Computed values

Compound  Symmetry  Theory  Shear modulus [GPa]  Young's modulus [GPa]
PdV2O6  P-1  r²SCAN+U  45  113
TaIr7  Fm-3m  r2SCAN  228  564
Y4Hf6Ga2N5  C2/m  PBEsol  93  230
La8RuTa7O31N  P1  r2SCAN  66  170